Simulation summary

We ran PBEsol on HSE06 geometries on a Se_Si-Au_Si pair in diamond cubic silicon [Fd3̄m] (charge +1, spin 1, about C3v symmetry, nucleus: Si with 4 Si at 2.35 to 2.36 Å, 7.71 Å from the atom with the most spin, mean of 6 alike) (remark: the ground state is unsure; the isotropic part lacks core polarization) and found that its A_iso(²⁹Si) is -3.66 MHz and its axial spin-dipolar term b of the ²⁹Si A-tensor (A∥ = a_iso + 2b) is -1.18 MHz.